When C interstitial near the nitrided SiO<sub>2</sub>/4H-SiC interface on the polar (0001) and (000-1) faces (0.6 Å into the amorphous SiO2 from interface 2, the C face, (000-1), of 4H-SiC against nitrided SiO2, bonded to 1 C + 3 Si at charge +2, bonded to 1 C + 2 Si at charge -4) is calculated with HISS (remark: one site in one model; includes a wider rearrangement of the stack; the defect moves or rebonds away from this site; the same calculation in HSE06 missed its lab check), the trap energy E<sub>T</sub> − E<sub>V</sub> for the 0/-1 transition, with E<sub>V</sub> of 4H-SiC is 3.50 eV.